First-principles data

DFT-PBEsol predicts that O4 Si1 Sr2(010) in Fddd, No. 70 (7.6 Å thin film) has a calculated band gap of 2.3 eV.
WC predicts that the (010) surface of BaMo2F8 in Immm (8.3 Å film) (remark: not the ground state) has an ionization potential of 4.9 eV.
PBEsol+DMFT predicts that B1 Cr2(100) in I4/mcm, No. 140 (7.6 Å thin film) has a largest lasting moment of a d shell in the paramagnet of 3.847 μB and a largest instantaneous moment of a d shell of 4.027 μB.
MS0 gives B2 Fe1 Ni2 in C2/m, No. 12 a density of states within about 0.4 eV of the Fermi level of 0.424 states/eV per atom, a spin polarisation near the Fermi level of -19.73 % and a largest spin moment on one atom of 1.969 μB.
DFT-PBEsol gives Cs1 S1 Se2 V1 in P-1, No. 2 a formation energy of -0.9 eV per atom.
DFT-PBEsol predicts that Cr8 Rh1 in I4/mmm, No. 139 has an elastic constant C33 of 490.4 GPa, an elastic constant C44 of 99.78 GPa, a Poisson's ratio (Hill average) of 0.324, a longitudinal speed of sound in a polycrystal of 7.129 km/s, a transverse speed of sound in a polycrystal of 3.635 km/s and an elastic Debye temperature of 537.0 K.
TASK gives a two-dimensional structure of Ga1 In5 Se5 Te1 in Cm, No. 8 (2-layer) a calculated smallest direct gap of 2.019 eV.
mBJ gives Au2 Ge1 Mg1 S3 Se1 in Cm, No. 8 a calculated band gap of 1.2 eV.
DFT-HSE06 predicts that the neutral V(Bi) defect in Bi1 In2 P1 in I-42d, No. 122 (32-atom cell, μi = μi(pure element)) (remark: doubtful: it includes the strain energy of another functional's geometry) has a formation energy of 2.6 eV.
mBEEF gives the Rb(Ba) defect (9-fold site) in Ba3 O9 Sc4 in R-3m, No. 166 (with 8.33% rubidium) (remark: doubtful: the moment doesn't fit the electron count, so bands are partly filled on this k-mesh) a net spin moment of the cell of 0.826 μB and a largest spin moment on one atom of 0.042 μB.
DFT-r2SCAN gives the (10-10) surface of VMoSi in P-62m (23.0 Å film) a surface energy of 2.6 J/m².
HISS predicts that the (11-20) surface of Cu2Sb3 in R-3c (14.0 Å film) (remark: doubtful: it includes the strain energy of another functional's geometry) has a surface energy of 0.4 J/m².
r²SCAN+rVV10 gives the neutral Pd(i) defect in Pd1 Pt3 Si4 Zr2 in P-4m2, No. 115 (periodic cell with 40 atoms) a density of states within about 0.4 eV of the Fermi level of 0.382 states/eV per atom.
DFT-PBEsol gives the Ru(In) defect in In1 Pd1 in Pm-3m, No. 221 (substitution level 1/16) a density of states within about 0.4 eV of the Fermi level of 0.447 states/eV per atom.
r²SCAN+D3(BJ) gives the neutral V(In) defect (site 3 of 6) in a sheet of Ga2 In6 Se7 Te1 (periodic cell with 32 atoms) (remark: doubtful) a net spin moment of the cell of 0.334 μB and a largest spin moment on one atom of 0.068 μB.
HISS+SOC predicts that the (010) surface of Mg2TaN3 in C2/m (13.9 Å film) has a calculated band gap of 1.6 eV.
GFN1-xTB (tight binding) gives the Si(B) defect (site 5 of 7) in B7 N5 P2 in R3m, No. 160 (with 14.3% silicon) a density of states within about 0.4 eV of the Fermi level of 0.088 states/eV per atom.
DFT-HSE06 predicts that the neutral V(Ag) defect in Ag2 Sr3 in R-3, No. 148 (Ag-rich limit, 30-atom supercell) (remark: doubtful: it includes the strain energy of another functional's geometry) has a formation energy of 0.7 eV.
DFT-HSE06 predicts that Co2 Cu1 Ti2(100) in P4/mbm, No. 127 (10.0 Å thin film) (remark: doubtful: it includes the strain energy of another functional's geometry) has a surface energy of 2.4 J/m².
r²SCAN+SOC gives the neutral V(P) defect (next to 2 B) in B3 Ga1 N2 P2 in Cm, No. 8 (32-atom cell, μi = μi(pure element)) (remark: doubtful: it includes the strain energy of another functional's geometry) a formation energy of 1.5 eV.
HSE06+BSE predicts that a two-dimensional structure of 3R-Lu2CCl2 (1-layer slab) (remark: doubtful) has a binding energy of the lowest direct exciton of 0.565 eV and an energy of the lowest bright exciton of 1.361 eV.
BEEF-vdW gives a neutral Ga-on-V antisite (site 1 of 2) in V5RuGa2 in P-4m2 (32-atom cell) a density of states within about 0.4 eV of the Fermi level of 0.910 states/eV per atom.
DFT-r2SCAN predicts that Ba2SrSTeSe in Pm has a calculated band gap of 2.2 eV.
DFT-HSE06 predicts that Ge2 N4 Zr1 in Cc, No. 9 has a lattice constant a of 6.427 Å, a lattice constant b of 9.951 Å, a lattice constant c of 5.874 Å and a β of the conventional cell of 118.5 °.